Task: estimate the ωB97M-V with measured sublimation enthalpies result for the reaction Mo((CH3)3CN)2(N(CH3)2)2(g) + 2 BH3(g) → Mo(s) + 2 BH2N(CH3)2(g) + 8/3 CH3CHCH2(g) + 2 H2(g) + N2(g) (remark: this method missed its lab check).
Answer: ΔH_298K for the reaction -2.83 eV